First-principles data

With PBEsol, we obtain for ScSr2NbO6 in No. 123 a second-order elastic constant C33 of 305.3 GPa and a second-order elastic constant C44 of 64.98 GPa.